DFT results

V3Si2Ge4 (space group C2); DFT (LDA) (remark: doubtful: it includes the strain energy of another functional's geometry); mixing energy relative to VGe2 and VSi2 in the P6222 structure 24.11 meV/atom